Simulation summary

r2SCAN gives Br on Se's site in MgZn3Se4 in P-43m (an ordered alloy) a net atomic charge of Br from Bader analysis, defect charge state +1 of -0.69 e.
r2SCAN predicts that F-site Br in alpha-calcium difluoride has a net atomic charge of Br from Bader analysis, defect charge state +2 of 0.47 e, a net atomic charge of Br from Bader analysis, defect charge state +1 of -0.13 e, a net atomic charge of Br from Bader analysis, defect charge state 0 of -0.68 e and a net atomic charge of Br from Bader analysis, defect charge state -1 of -0.70 e.